Calculated properties

r2SCAN+U predicts that BaV3(BO3)4 (P1) has a magnetic moment of 0.25 μB per atom.